Simulation summary

A Ga atom (neighbours O at 1.79, 1.82 and 1.84 Å; nearest metal Ga at 2.67 Å; 1.87 Å from the defect) at an O vacancy (charge +1; the missing O was bonded to 2 Ga and 1 Zn; nearest metals Ga at 1.9 Å, Ga at 1.9 Å, Zn at 2.8 Å, Ga at 3.2 Å and Ga at 3.3 Å) in amorphous mixed oxide of indium, gallium and zinc in the atomic proportions 1:3:2 was studied in r2SCAN (remark: a learned potential made the glass; this form is never the stable one in HSE06), where its s-orbital spin population in the atom's PAW sphere equals 0.032 electrons, its p-orbital spin population in the atom's PAW sphere equals 0.076 electrons and its net spin of d character in the atom's projector augmented-wave sphere equals 0.018 electrons.
Within LAK on r2SCAN geometries, an O atom (neighbours Ga at 1.80 Å (which has 3 O), Ga at 1.91 Å (5 O), In at 2.28 Å (6 O); 2.0 Å from the defect) at an O vacancy (charge +1; the missing O was bonded to 3 Ga; nearest metals Ga at 1.7 Å, Ga at 1.9 Å, Ga at 2.2 Å, Ga at 3.4 Å and Ga at 3.5 Å) in a-InGaO (In:Ga = 1:5) (remark: a learned potential made the glass; this form is never the stable one in HSE06) is found to have a s-orbital spin population in the atom's PAW sphere of 0.005 electrons and a p-orbital spin population in the atom's PAW sphere of 0.071 electrons.
An O atom (neighbours Zn at 1.97 Å (which has 4 O), Zn at 2.02 Å (4 O), Zn at 2.03 Å (4 O), In at 2.10 Å (4 O); 3.08 Å from the defect) at an O vacancy (charge +1; the missing O was bonded to 1 In and 3 Zn; nearest metals Zn at 1.7 Å, In at 1.8 Å, Zn at 2.2 Å, Zn at 2.7 Å and In at 3.2 Å) in a-InZnO (In:Zn = 1:2) was studied in LAK on r2SCAN geometries (remark: a learned potential made the glass; it may ionize in a larger cell; this form is never the stable one in HSE06), where its s-orbital spin population in the atom's PAW sphere equals 0.007 electrons and its p-orbital spin population in the atom's PAW sphere equals 0.077 electrons.
An In atom (neighbours O at 2.07, 2.07, 2.07, 2.18 and 2.25 Å; nearest metal Ga at 2.96 Å; 6.23 Å from the defect) at an O vacancy holding one H (charge 0; as H on metal; the missing O was bonded to 2 In and 2 Zn; nearest metals Zn at 1.7 Å, Zn at 1.7 Å, In at 2.7 Å, Ga at 3.0 Å and In at 3.2 Å) in amorphous InGaZnO4 quenched at 270 K/ps was studied in r2SCAN (remark: a learned potential made the glass; the structure isn't a minimum in HSE06; it may ionize in a larger cell; this form is never the stable one in HSE06), where its s-orbital spin population in the atom's PAW sphere equals 0.003 electrons, its p-orbital spin population in the atom's PAW sphere equals 0.001 electrons and its net spin of d character in the atom's projector augmented-wave sphere equals 0.001 electrons.
An In atom (neighbours O at 2.08, 2.13, 2.13, 2.15 and 2.33 Å; nearest metal Zn at 2.99 Å; 5.32 Å from the defect) at an O vacancy (charge +1; the missing O was bonded to 2 In, 1 Ga and 1 Zn; nearest metals In at 1.9 Å, Zn at 2.2 Å, Ga at 2.3 Å, In at 2.8 Å and Zn at 3.7 Å) in amorphous In-Ga-Zn oxide (In:Ga:Zn = 2:1:3) was studied in HSE06 on r2SCAN geometries (remark: a learned potential made the glass; this form is never the stable one in HSE06), where its s-orbital spin population in the atom's PAW sphere equals 0.002 electrons, its p-orbital spin population in the atom's PAW sphere equals 0.001 electrons and its net spin of d character in the atom's projector augmented-wave sphere equals 0.000 electrons.
Within r2SCAN, an O atom (neighbours Ga at 1.85 Å (which has 5 O), Zn at 2.01 Å (5 O), In at 2.20 Å (5 O), In at 2.26 Å (6 O); 2.84 Å from the defect) at an O vacancy (charge +1; the missing O was bonded to 2 In and 2 Ga; nearest metals Ga at 1.9 Å, In at 2.0 Å, In at 2.6 Å, Ga at 2.7 Å and Zn at 3.0 Å) in amorphous mixed oxide of indium, gallium and zinc in the atomic proportions 2:3:1 (remark: a learned potential made the glass; this form is never the stable one in HSE06) is found to have a s-orbital spin population in the atom's PAW sphere of 0.005 electrons and a p-orbital spin population in the atom's PAW sphere of 0.056 electrons.
Within r2SCAN, an In atom (neighbours O at 2.09, 2.09, 2.10 and 2.14 Å; nearest metal In at 3.01 Å; 2.12 Å from the defect) at an O vacancy (charge +1; the missing O was bonded to 4 In; nearest metals In at 1.9 Å, In at 2.1 Å, In at 2.1 Å, In at 2.5 Å and Zn at 3.2 Å) in amorphous mixed oxide of indium, gallium and zinc in the atomic proportions 5:1:3 (remark: a learned potential made the glass; the structure isn't a minimum in HSE06; it may ionize in a larger cell; this form is never the stable one in HSE06) is found to have a s-orbital spin population in the atom's PAW sphere of 0.019 electrons, a p-orbital spin population in the atom's PAW sphere of 0.022 electrons and a net spin of d character in the atom's projector augmented-wave sphere of 0.010 electrons.
Within HSE06 on r2SCAN geometries, a Ga atom (neighbours O at 1.88, 1.93, 1.93 and 2.07 Å; nearest metal Zn at 2.81 Å; 1.76 Å from the defect) at an O vacancy (charge +1; the missing O was bonded to 2 Ga and 1 Zn; nearest metals Ga at 1.5 Å, Ga at 1.8 Å, Zn at 2.0 Å, In at 3.2 Å and Zn at 3.2 Å) in amorphous mixed oxide of indium, gallium and zinc in the atomic proportions 1:1:2 (remark: a learned potential made the glass; the structure isn't a minimum in HSE06; this form is never the stable one in HSE06) is found to have a s-orbital spin population in the atom's PAW sphere of 0.023 electrons, a p-orbital spin population in the atom's PAW sphere of 0.050 electrons and a net spin of d character in the atom's projector augmented-wave sphere of 0.016 electrons.
An In atom (neighbours O at 2.07, 2.12, 2.13, 2.15 and 2.21 Å; nearest metal Ga at 3.16 Å; 6.45 Å from the defect) at an O vacancy holding one H (charge 0; as H on metal; the missing O was bonded to 1 In, 1 Ga and 1 Zn; nearest metals Ga at 1.8 Å, Zn at 1.9 Å, In at 2.7 Å, Zn at 3.0 Å and Zn at 3.3 Å) in amorphous In-Ga-Zn oxide (In:Ga:Zn = 2:1:2) was studied in r2SCAN (remark: a learned potential made the glass; it may ionize in a larger cell; this form is never the stable one in HSE06), where its s-orbital spin population in the atom's PAW sphere equals 0.005 electrons, its p-orbital spin population in the atom's PAW sphere equals 0.004 electrons and its net spin of d character in the atom's projector augmented-wave sphere equals 0.001 electrons.
Within HSE06 on r2SCAN geometries, an H atom (neighbours Zn at 1.71 Å (which has 4 O); nearest O at 2.17 and 2.43 Å) with the most spin in its sphere at an O vacancy holding two H (charge +1; as two H on metals; the missing O was bonded to 2 In and 1 Ga; nearest metals Ga at 1.7 Å, In at 2.1 Å, Zn at 3.1 Å, In at 3.3 Å and Zn at 3.3 Å) in amorphous In-Ga-Zn oxide (In:Ga:Zn = 5:1:6) (remark: a learned potential made the glass; the structure isn't a minimum in HSE06; this form is never the stable one in HSE06) is found to have a s-orbital spin population in the atom's PAW sphere of 0.254 electrons.
Within HSE06 on r2SCAN geometries, a Ga atom (neighbours O at 1.83, 1.87, 1.91 and 1.97 Å; nearest metal Zn at 3.14 Å; 4.42 Å from the defect) at an O vacancy (charge +1; the missing O was bonded to 2 Ga and 1 Zn; nearest metals Ga at 1.7 Å, Ga at 1.7 Å, Zn at 2.0 Å, Zn at 3.1 Å and Zn at 3.5 Å) in amorphous mixed oxide of indium, gallium and zinc in the atomic proportions 1:3:6 (remark: a learned potential made the glass; this form is never the stable one in HSE06) is found to have a s-orbital spin population in the atom's PAW sphere of 0.008 electrons, a p-orbital spin population in the atom's PAW sphere of 0.007 electrons and a net spin of d character in the atom's projector augmented-wave sphere of 0.001 electrons.
Within LAK on r2SCAN geometries, an O atom (neighbours Ga at 1.86 Å (which has 3 O), Ga at 1.88 Å (4 O), Zn at 1.95 Å (4 O); 3.01 Å from the defect) at an O vacancy (charge +1; the missing O was bonded to 1 Ga and 2 Zn; nearest metals Ga at 1.6 Å, Zn at 1.8 Å, Zn at 2.3 Å, Ga at 3.1 Å and Ga at 3.5 Å) in a-GaZnO (Ga:Zn = 1:1) (remark: a learned potential made the glass; this form is never the stable one in HSE06) is found to have a s-orbital spin population in the atom's PAW sphere of 0.005 electrons and a p-orbital spin population in the atom's PAW sphere of 0.088 electrons.
Within HSE06 on r2SCAN geometries, a Zn atom (neighbours O at 1.95, 1.98, 1.99 and 2.00 Å; nearest metal Zn at 2.77 Å; 3.06 Å from the defect) at interstitial H (charge 0; as H on metal; nearest metals Zn at 1.7 Å, Zn at 1.7 Å, Zn at 2.5 Å, Zn at 2.9 Å and Zn at 3.0 Å) in a-InZnO (In:Zn = 1:5) (remark: a learned potential made the glass; the structure isn't a minimum in HSE06; this form is never the stable one in HSE06) is found to have a s-orbital spin population in the atom's PAW sphere of -0.001 electrons, a p-orbital spin population in the atom's PAW sphere of -0.002 electrons and a net spin of d character in the atom's projector augmented-wave sphere of 0.003 electrons.
Within r2SCAN, an O atom (neighbours Ga at 1.84 Å (which has 4 O), Ga at 1.89 Å (3 O), Ga at 2.06 Å (5 O); 2.91 Å from the defect) at an O vacancy (charge +1; the missing O was bonded to 2 Ga and 1 Zn; nearest metals Zn at 1.6 Å, Ga at 1.7 Å, Ga at 2.7 Å, Ga at 3.2 Å and Ga at 3.5 Å) in a-GaZnO (Ga:Zn = 2:1) (remark: a learned potential made the glass; this form is never the stable one in HSE06) is found to have a s-orbital spin population in the atom's PAW sphere of 0.004 electrons and a p-orbital spin population in the atom's PAW sphere of 0.089 electrons.
Within LAK on r2SCAN geometries, a Ga atom (neighbours O at 1.85, 1.92, 1.93, 1.98 and 2.02 Å; nearest metal Ga at 2.79 Å; 4.83 Å from the defect) at an O vacancy (charge +1; the missing O was bonded to 3 Ga and 1 Zn; nearest metals Ga at 1.6 Å, Ga at 1.9 Å, Zn at 2.6 Å, Ga at 2.8 Å and Ga at 3.6 Å) in a-GaZnO (Ga:Zn = 5:1) (remark: a learned potential made the glass; this form is never the stable one in HSE06) is found to have a s-orbital spin population in the atom's PAW sphere of 0.001 electrons, a p-orbital spin population in the atom's PAW sphere of 0.001 electrons and a net spin of d character in the atom's projector augmented-wave sphere of 0.001 electrons.
Within r2SCAN, an In atom (neighbours O at 2.12, 2.12, 2.18, 2.19 and 2.23 Å; nearest metal Ga at 3.30 Å; 5.07 Å from the defect) at an O vacancy (charge +1; the missing O was bonded to 4 In; nearest metals In at 2.0 Å, In at 2.2 Å, In at 2.3 Å, In at 3.0 Å and Ga at 3.2 Å) in a-InGaO (In:Ga = 3:1) (remark: a learned potential made the glass; it may ionize in a larger cell; this form is never the stable one in HSE06) is found to have a s-orbital spin population in the atom's PAW sphere of 0.005 electrons, a p-orbital spin population in the atom's PAW sphere of 0.000 electrons and a net spin of d character in the atom's projector augmented-wave sphere of 0.000 electrons.
An H atom (neighbours Ga at 1.58 Å (which has 3 O); nearest O at 2.54 and 2.59 Å) at an O vacancy holding two H (charge +1; as one H on metal and a hydroxyl; the missing O was bonded to 3 Ga; nearest metals Ga at 2.0 Å, Ga at 2.2 Å, Ga at 2.6 Å, Ga at 2.7 Å and Ga at 2.9 Å) in amorphous Ga2O3 was studied in HSE06 on r2SCAN geometries (remark: a learned potential made the glass; this form is never the stable one in HSE06), where its s-orbital spin population in the atom's PAW sphere equals 0.005 electrons.
An H atom (neighbours Zn at 1.68 Å (which has 4 O); nearest O at 2.27 and 2.62 Å) at interstitial H (charge 0; as H on metal; nearest metals Zn at 1.7 Å, Ga at 2.5 Å, In at 2.8 Å, Ga at 2.9 Å and In at 2.9 Å) in amorphous mixed oxide of indium, gallium and zinc in the atomic proportions 3:2:1 was studied in LAK on r2SCAN geometries (remark: a learned potential made the glass; this form is never the stable one in HSE06), where its s-orbital spin population in the atom's PAW sphere equals 0.213 electrons.
A Zn atom (neighbours O at 1.89, 1.96, 2.06 and 2.15 Å; nearest metal Zn at 2.69 Å; 4.09 Å from the defect) at interstitial H (charge 0; as H on metal; nearest metals Zn at 1.6 Å, Zn at 1.7 Å, Zn at 2.6 Å, Zn at 2.7 Å and Ga at 3.3 Å) in a-GaZnO (Ga:Zn = 1:5) was studied in LAK on r2SCAN geometries (remark: a learned potential made the glass; the structure isn't a minimum in HSE06; this form is never the stable one in HSE06), where its s-orbital spin population in the atom's PAW sphere equals -0.003 electrons, its p-orbital spin population in the atom's PAW sphere equals -0.002 electrons and its net spin of d character in the atom's projector augmented-wave sphere equals 0.018 electrons.
Within HSE06 on r2SCAN geometries, an O atom (neighbours In at 2.16 Å (which has 5 O), In at 2.17 Å (4 O), In at 2.20 Å (5 O), In at 2.28 Å (6 O); 2.92 Å from the defect) at an O vacancy (charge +1; the missing O was bonded to 3 In; nearest metals In at 2.0 Å, In at 2.2 Å, In at 2.3 Å, In at 3.1 Å and In at 3.6 Å) in amorphous mixed oxide of indium, gallium and zinc in the atomic proportions 10:1:1 (remark: a learned potential made the glass; it may ionize in a larger cell; this form is never the stable one in HSE06) is found to have a s-orbital spin population in the atom's PAW sphere of 0.007 electrons and a p-orbital spin population in the atom's PAW sphere of 0.045 electrons.
Within HSE06 on r2SCAN geometries, an O atom (neighbours Zn at 1.98 Å (which has 4 O), In at 2.06 Å (4 O), In at 2.18 Å (6 O), In at 2.20 Å (6 O); 3.22 Å from the defect) at an O vacancy (charge +1; the missing O was bonded to 3 In and 1 Zn; nearest metals Zn at 2.0 Å, In at 2.1 Å, In at 2.5 Å, In at 3.0 Å and Zn at 3.6 Å) in amorphous mixed oxide of indium, gallium and zinc in the atomic proportions 4:2:3 (remark: a learned potential made the glass; it may ionize in a larger cell; this form is never the stable one in HSE06) is found to have a s-orbital spin population in the atom's PAW sphere of 0.005 electrons and a p-orbital spin population in the atom's PAW sphere of 0.035 electrons.
Within r2SCAN, an O atom (neighbours Ga at 1.79 Å (which has 3 O), Zn at 1.94 Å (4 O), Zn at 1.96 Å (4 O); 3.23 Å from the defect) at an O vacancy (charge +1; the missing O was bonded to 1 Ga and 2 Zn; nearest metals Zn at 1.7 Å, Ga at 1.9 Å, Zn at 2.5 Å, Zn at 3.4 Å and Zn at 3.4 Å) in amorphous Ga-Zn oxide (Ga:Zn = 1:2) (remark: a learned potential made the glass; this form is never the stable one in HSE06) is found to have a s-orbital spin population in the atom's PAW sphere of 0.003 electrons and a p-orbital spin population in the atom's PAW sphere of 0.058 electrons.
Within HSE06 on r2SCAN geometries, an In atom (neighbours O at 2.09, 2.10, 2.11, 2.13, 2.23 and 2.31 Å; nearest metal Ga at 2.99 Å; 2.71 Å from the defect) at interstitial H (charge 0; as H on metal; nearest metals Ga at 1.9 Å, Ga at 2.5 Å, In at 2.7 Å, Ga at 2.7 Å and In at 2.7 Å) in a-InGaO (In:Ga = 1:1) (remark: a learned potential made the glass; this form is never the stable one in HSE06) is found to have a s-orbital spin population in the atom's PAW sphere of -0.002 electrons, a p-orbital spin population in the atom's PAW sphere of -0.003 electrons and a net spin of d character in the atom's projector augmented-wave sphere of -0.001 electrons.
A Zn atom (neighbours O at 1.92, 1.95 and 1.98 Å; H at 1.63 Å; nearest metal Zn at 2.82 Å; 1.63 Å from the defect) at an O vacancy holding two H (charge +1; as two H on metals; the missing O was bonded to 1 In and 3 Zn; nearest metals Zn at 1.9 Å, Zn at 2.1 Å, Zn at 2.2 Å, In at 2.4 Å and Zn at 3.0 Å) in amorphous In-Zn oxide (In:Zn = 1:3) was studied in r2SCAN (remark: a learned potential made the glass; the structure isn't a minimum in HSE06; this form is never the stable one in HSE06), where its s-orbital spin population in the atom's PAW sphere equals 0.006 electrons, its p-orbital spin population in the atom's PAW sphere equals 0.018 electrons and its net spin of d character in the atom's projector augmented-wave sphere equals 0.020 electrons.
A Zn atom (neighbours O at 1.98, 1.99, 2.00, 2.23 and 2.34 Å; nearest metal Zn at 2.94 Å; 4.29 Å from the defect) at interstitial H (charge 0; as H on metal; nearest metals Zn at 1.7 Å, Ga at 2.3 Å, Ga at 2.6 Å, Ga at 2.9 Å and Ga at 3.0 Å) in amorphous In-Ga-Zn oxide (In:Ga:Zn = 1:2:1) was studied in LAK on r2SCAN geometries (remark: a learned potential made the glass; this form is never the stable one in HSE06), where its s-orbital spin population in the atom's PAW sphere equals 0.002 electrons, its p-orbital spin population in the atom's PAW sphere equals 0.003 electrons and its net spin of d character in the atom's projector augmented-wave sphere equals 0.004 electrons.
Within LAK on r2SCAN geometries, an O atom (neighbours Zn at 1.94 Å (which has 4 O), In at 2.05 Å (4 O), In at 2.15 Å (6 O), Zn at 2.42 Å (5 O); 2.96 Å from the defect) at an O vacancy (charge +1; the missing O was bonded to 3 In; nearest metals In at 2.2 Å, In at 2.2 Å, In at 2.4 Å, Zn at 3.2 Å and Zn at 3.4 Å) in a-InZnO (In:Zn = 1:1) (remark: a learned potential made the glass; it may ionize in a larger cell; this form is never the stable one in HSE06) is found to have a s-orbital spin population in the atom's PAW sphere of 0.006 electrons and a p-orbital spin population in the atom's PAW sphere of 0.052 electrons.
An In atom (neighbours O at 2.12, 2.12, 2.16, 2.24, 2.27 and 2.38 Å; nearest metal In at 3.18 Å; 6.56 Å from the defect) at an O vacancy holding one H (charge 0; as H on metal; the missing O was bonded to 2 In and 1 Ga; nearest metals Ga at 1.9 Å, In at 2.2 Å, In at 2.3 Å, In at 3.4 Å and In at 3.5 Å) in amorphous In-Ga oxide (In:Ga = 2:1) was studied in HSE06 on r2SCAN geometries (remark: a learned potential made the glass; this form is never the stable one in HSE06), where its s-orbital spin population in the atom's PAW sphere equals 0.002 electrons, its p-orbital spin population in the atom's PAW sphere equals 0.001 electrons and its net spin of d character in the atom's projector augmented-wave sphere equals 0.001 electrons.
An O atom (neighbours Ga at 1.83 Å (which has 3 O), In at 2.10 Å (6 O), In at 2.21 Å (5 O); 3.01 Å from the defect) at an O vacancy (charge +1; the missing O was bonded to 2 In, 1 Ga and 1 Zn; nearest metals Ga at 1.6 Å, In at 2.2 Å, In at 2.3 Å, Zn at 2.6 Å and Ga at 3.2 Å) in amorphous mixed oxide of indium, gallium and zinc in the atomic proportions 3:1:1 was studied in LAK on r2SCAN geometries (remark: a learned potential made the glass; the structure isn't a minimum in HSE06; it may ionize in a larger cell; this form is never the stable one in HSE06), where its s-orbital spin population in the atom's PAW sphere equals 0.005 electrons and its p-orbital spin population in the atom's PAW sphere equals 0.047 electrons.
Within LAK on r2SCAN geometries, a Ga atom (neighbours O at 1.86, 1.88, 2.14, 2.14 and 2.33 Å; nearest metal Ga at 2.68 Å; 3.41 Å from the defect) at an O vacancy holding one H (charge 0; as H on metal; the missing O was bonded to 2 Ga; nearest metals Ga at 1.8 Å, Ga at 2.5 Å, Zn at 2.7 Å, Ga at 2.8 Å and Zn at 3.0 Å) in amorphous mixed oxide of indium, gallium and zinc in the atomic proportions 1:4:1 (remark: a learned potential made the glass; this form is never the stable one in HSE06) is found to have a s-orbital spin population in the atom's PAW sphere of 0.028 electrons, a p-orbital spin population in the atom's PAW sphere of 0.026 electrons and a net spin of d character in the atom's projector augmented-wave sphere of 0.014 electrons.
A Zn atom (neighbours O at 1.92, 1.95, 2.06 and 2.07 Å; H at 1.90 Å; nearest metal Zn at 3.04 Å; 1.9 Å from the defect) at interstitial H (charge 0; as H on metal; nearest metals Zn at 1.8 Å, Zn at 1.9 Å, In at 2.0 Å, Zn at 2.4 Å and Ga at 3.2 Å) in amorphous mixed oxide of indium, gallium and zinc in the atomic proportions 2:1:1 was studied in r2SCAN (remark: a learned potential made the glass; this form is never the stable one in HSE06), where its s-orbital spin population in the atom's PAW sphere equals -0.004 electrons, its p-orbital spin population in the atom's PAW sphere equals -0.004 electrons and its net spin of d character in the atom's projector augmented-wave sphere equals 0.037 electrons.
A Ga atom (neighbours O at 1.78, 1.95 and 1.97 Å; nearest metal Ga at 2.92 Å; 4.09 Å from the defect) with the most spin in its sphere at an O vacancy (charge +1; the missing O was bonded to 1 In and 2 Ga; nearest metals Ga at 1.7 Å, In at 1.9 Å, Ga at 2.3 Å, In at 2.7 Å and Ga at 3.5 Å) in a-InGaO (In:Ga = 1:2) was studied in r2SCAN (remark: a learned potential made the glass; this form is never the stable one in HSE06), where its s-orbital spin population in the atom's PAW sphere equals 0.136 electrons, its p-orbital spin population in the atom's PAW sphere equals 0.105 electrons and its net spin of d character in the atom's projector augmented-wave sphere equals 0.003 electrons.